First-principles data

TaMo₂C₂ (space group R3̄m) | DFT-HSE06 | density of states within about 0.2 eV of the Fermi energy 0.364 states/eV per atom
FeRuN₄ (space group P2₁2₁2) | DFT-r2SCAN | density of states within about 0.4 eV of the Fermi energy 0.575 states/eV per atom
Sr₂FeCuO₄ (space group C2/m), at 4.5 GPa | DFT-r2SCAN | largest local magnetic moment (spin contribution) 2.595 μB
Kr (space group Fm-3m), at 2 GPa | DFT-r2SCAN | onset energy of strong light absorption (abs. coeff. 10/μm) 8.912 eV | reflectance (589 nm) 4.275 % | refractive index n (λ = 589 nm) 1.521 | extinction coefficient κ (λ = 589 nm) 0.000 | refractive index n (λ = 193 nm) 1.645 | extinction coefficient κ (λ = 193 nm) 0.000 [measured: Kr (solid, Fm-3m) at ambient pressure: refractive index 1.367 (at 589 nm, 67 K)]
hafnium disulfide (space group P3̄m1), cell parameters taken from HfSe₂ | rev-vdW-DF2 | orientationally averaged effective hole mass (harmonic average) 0.926 m_e
C₇H₄F₂Se (space group P2₁/m) | PBEsol+D3(BJ) (remark: doubtful) | orientationally averaged effective hole mass (harmonic average) 7.090 m_e
Fe₂Pt₂PdNi (space group P4mm) | DFT-PBEsol | cell volume per atom 13 A^3/atom
Zr₂NbSi₂ (space group P4/mbm) | DFT-PBEsol | cell volume per atom 17 A^3/atom